DFT results

- Ba3P2O6 in R-3m: r²SCAN atomic volume 17 Å³/atom
- Ca<sub>5</sub>Nb<sub>4</sub>O<sub>15</sub> in P-3m1, No. 164: r2SCAN+rVV10 atomic volume 13 Å³/atom